CaFe2O4-type strontium yttrium oxide
functional: DFT-r2SCAN
compliance coefficient S11 (0 K): 6.79 1/TPa
compliance coefficient S22 (0 K): 4.36 1/TPa
compliance coefficient S33 (0 K): 5.29 1/TPa
compliance coefficient S12 (0 K): -1.32 1/TPa
compliance coefficient S13 (0 K): -1.34 1/TPa
compliance coefficient S23 (0 K): -1.27 1/TPa

YZn3P3 (P63/mmc)
functional: DFT-HSE06
ε_∞: 10.7
index of refraction: 3.28
birefringence magnitude: 0.061
R (below E_g): 0.283
α_e: 24.7 Å³ per formula unit

YSc(AsO4)2 (I-4m2), p-type conduction
functional: r2SCAN with spin–orbit coupling
maximum S²σ/τ at 300 K: 21 ×10¹⁰ W/(m K² s)
maximum S²σ/τ at 600 K: 46 ×10¹⁰ W/(m K² s)
maximum S²σ/τ at 900 K: 57 ×10¹⁰ W/(m K² s)

aluminum thiophosphate (I-4)
functional: DFT-r2SCAN
frequency ω of the strongest infrared-active mode: 442 1/cm
integrated intensity of the strongest infrared absorption band: 1041 km/mol
total IR intensity: 2670 km/mol
largest ω_LO among the polar modes: 580 1/cm

Ba2SnBiAs (P21/m), 300 K
functional: r2SCAN+rVV10
median group velocity v_g of the heat carriers in the most thermally resistive direction: 0.82 km s⁻¹
median relaxation time τ of the heat carriers in the most thermally resistive direction: 6.5 ps

Ag2CdO4 (I41/amd)
functional: DFT-r2SCAN
mean phonon frequency ⟨ω⟩ for Ag atoms: 194 1/cm
mean phonon frequency ⟨ω⟩ for Cd atoms: 114 1/cm
mean phonon frequency ⟨ω⟩ for O atoms: 418 1/cm

BaGeSi3O9 (P-6c2)
functional: DFT-r2SCAN
highest thickness-shear piezoelectric coupling K²: 0.1 %
maximum e_31,f: 0.08 C/m²
maximum piezoelectric energy-harvesting figure of merit (FOM): 0.1 GPa

SrWON2 (Pca21)
functional: DFT-r2SCAN
highest thickness-shear piezoelectric coupling K²: 19.3 %
maximum e_31,f: 2.30 C/m²
maximum piezoelectric energy-harvesting figure of merit (FOM): 14.5 GPa

Na2GdCl5 (Pnma)
functional: DFT-r2SCAN
Na a-axis RMS displacement at 298 K: 0.189 Å
√⟨u_b²⟩ of Na at 298 K: 0.222 Å
Na c-axis RMS displacement at 298 K: 0.230 Å
Gd a-axis RMS displacement at 298 K: 0.119 Å
√⟨u_b²⟩ of Gd at 298 K: 0.101 Å
Gd c-axis RMS displacement at 298 K: 0.115 Å

Ca2Hf3O8 (C2/m)
functional: DFT-r2SCAN
averaged Ca self-IFC: 121 N/m
averaged Hf self-IFC: 400 N/m
averaged O self-IFC: 201 N/m

Ga2IrO6 (Pnnm)
functional: DFT-HSE06
ε_∞: 13.6
index of refraction: 3.69
birefringence magnitude: 2.470
R (below E_g): 0.329
α_e: 18.6 Å³ per formula unit

A15 Nb3Te, Nb 3d5/2 core level
functional: DFT-HSE06
binding energy E_B (E_F = 0): 201.84 eV

lanthanum dioxycarbonate (C2/c)
functional: DFT-r2SCAN
calculated energy band gap: 4.35 eV

silver metaborate (Cc)
functional: DFT-r2SCAN
remark: signs depend on the cell's orientation
linear EO (Pockels) coefficient r13: 3.88 pm/V
linear EO (Pockels) coefficient r33: 2.87 pm/V
linear EO (Pockels) coefficient r23: -1.94 pm/V
linear EO (Pockels) coefficient r42: -1.31 pm/V
linear EO (Pockels) coefficient r11: 1.04 pm/V
linear EO (Pockels) coefficient r53: 0.80 pm/V

LaSiO3F (P-62c), p-type conduction
functional: r2SCAN with spin–orbit coupling
thermoelectric power (TEP) at 900 K with doping of 1e+18 per cubic centimetre: 795 μV K⁻¹
thermoelectric power (TEP) at 900 K with doping of 1e+19 per cubic centimetre: 597 μV K⁻¹
thermoelectric power (TEP) at 900 K with doping of 1e+20 per cubic centimetre: 398 μV K⁻¹
thermoelectric power (TEP) at 900 K with doping of 1e+21 per cubic centimetre: 199 μV K⁻¹

CdBeS2 (Pna21)
functional: DFT-r2SCAN
remark: signs depend on the cell's orientation
electronic EO coefficient r33^el: 1.60 pm/V
electronic EO coefficient r23^el: -0.81 pm/V
electronic EO coefficient r42^el: -0.81 pm/V
electronic EO coefficient r51^el: -0.43 pm/V
electronic EO coefficient r13^el: -0.45 pm/V